1. methylated amorphous SiO2 (a model of SiOCH), with 2.8 Si-CH3 and 1.4 OH per nm², reaction O-H* + Ru(cymene)(chd) → O-Ru(chd)(cymene·H)* (Ru(cymene)(chd) = (1,3-cyclohexadiene)(p-cymene)ruthenium) at a full inhibitor layer of (dimethylamino)trimethylsilane (bound by SiMe3(NMe2) + H* → SiC3H9* + C2H7N; 0.7 per nm²), 1.45 nm² cell: optB88-vdW//r2SCAN+rVV10 (remark: not checked against measurements; an unconfirmed saddle; one patch of a glass that a learned potential made; the slab may have a lower form) transition-state level, with the zero of energy at the separated reactants 0.97 eV, activation barrier relative to the adsorbed state 2.09 eV, TS energy on the inhibited surface relative to that on the uninhibited surface, each at its best site 0.61 eV